Simulation summary

When the (001) face of monoclinic TiGe2O6 (C2) (film thickness 17.3 Å) is calculated with DFT (LDA), the electron affinity χ is 5.04 eV.
We ran PBE0@PBE on the (010) face of monoclinic Zn4S3Se (Cm) (film thickness 3.8 Å) and found that its electron affinity χ is 2.49 eV.
When the (010) face of orthorhombic Nb2AsP (Imm2) (film thickness 5.1 Å) is calculated with DFT (LDA), the electronic density of states near the Fermi level (within about 0.2 eV) is 0.919 states/eV per atom.
We ran PBE+D3(BJ) on neutral V(Ge) in a sheet of germanium(IV) selenide (GeSe2) (36-atom supercell) and found that its ionization potential is 5.14 eV.